Within r2SCANh, Cu2Al2TeSe3 [C2] is found to have a theoretical electronic band gap of 2.1 eV. CuSbP2Se6 [R-3] was studied in HSE06 with spin-orbit coupling, where its theoretical electronic band gap equals 1.6 eV.